Simulation summary

r2SCAN+rVV10 with HSE06 band edges run on VN(100)/ML α-In2Se3 (tetrahedral In down) contact (remark: this method failed a lab check: a barrier's change between two contacts, against spectra) finished: n-type Schottky barrier = 0.0471 eV, p-type Schottky barrier = 1.49 eV
r2SCAN with HSE06 band edges run on Sr5Ge3/Ge(110) interface finished: n-type Schottky barrier = 0.557 eV, p-type Schottky barrier = 0.0955 eV
r2SCAN+rVV10 with HSE06 band edges run on ZrS(001)/NdS2(100) contact (remark: this method failed a lab check: a barrier's change between two metals on one substrate; 4f levels left out) finished: n-type Schottky barrier = -0.452 eV, p-type Schottky barrier = 1.47 eV
r2SCAN+rVV10 with HSE06 band edges run on BaNbO3(110)/CaGa2As2(11-20) contact (remark: this method failed a lab check: a barrier's change between two metals on one substrate) finished: n-type Schottky barrier = 0.872 eV, p-type Schottky barrier = -0.469 eV
r2SCAN+rVV10 with HSE06 band edges run on Au(111)/GeS(100) contact (remark: this method failed a lab check: a barrier's change between two metals on one substrate) finished: n-type Schottky barrier = 1.05 eV, p-type Schottky barrier = 0.638 eV
r2SCAN+rVV10 with HSE06 band edges run on Nb(100)/hexagonal Si3N4(10-10) contact, lattice match 3 (remark: this method failed a lab check: a barrier's change between two metals on one substrate) finished: n-type Schottky barrier = 3.06 eV, p-type Schottky barrier = 2.73 eV
r2SCAN+rVV10 with HSE06 band edges run on Pm-3m TbZn(110) on C2221 Y3TaO7(010), fit 3 (remark: this method failed a lab check: a barrier's change between two metals on one substrate; 4f levels left out) finished: n-type Schottky barrier = 0.688 eV, p-type Schottky barrier = 4.38 eV
r2SCAN with HSE06 band edges run on MoSi2 on Si(001) (remark: this method failed a lab check: a barrier's change on adding atoms) finished: n-type Schottky barrier = 0.632 eV, p-type Schottky barrier = 0.487 eV; vs experiment: MoSi2 on Si: Schottky barrier for electrons = 0.55 eV (n-type Si), Schottky barrier for holes = 0.55 eV (p-type Si)
r2SCAN+rVV10 with HSE06 band edges run on TaN(10-10) (P-6m2)/AgInS2(110) contact, lattice match 3 (remark: this method failed a lab check: a barrier's change between two metals on one substrate) finished: n-type Schottky barrier = 0.945 eV, p-type Schottky barrier = 0.509 eV
r2SCAN+rVV10 with HSE06 band edges run on Im-3m Nb(100) on I4/mmm Ca4As2O(001) (remark: this method failed a lab check: a barrier's change between two metals on one substrate) finished: n-type Schottky barrier = -0.0852 eV, p-type Schottky barrier = 1.94 eV
r2SCAN+rVV10 with HSE06 band edges run on Nb(110)/Gd2O3(110) contact (remark: this method failed a lab check: a barrier's change between two metals on one substrate; 4f levels left out) finished: n-type Schottky barrier = 1.14 eV, p-type Schottky barrier = 4.25 eV
r2SCAN+rVV10 with HSE06 band edges run on ZrSi2(010)/InSiTe3(0001) contact (remark: this method failed a lab check: a barrier's change between two metals on one substrate) finished: n-type Schottky barrier = 0.0735 eV, p-type Schottky barrier = 0.800 eV